monoclinic Hf2CuGe2 (C2/m), (010) slab, film 3.8 angstroms in thickness by DFT-r2SCAN => mean nearest-neighbor separation 2.552 angstrom, distance between the top and bottom atomic planes of the slab 2.568 angstrom, minimum nearest-neighbour distance 2.454 angstrom
K4BeP2 (R-3m), (11-20) surface, 5.5 Å film by DFT-HSE06 => mean nearest-neighbor separation 2.582 angstrom, distance between the top and bottom atomic planes of the slab 3.516 angstrom, minimum nearest-neighbour distance 1.975 angstrom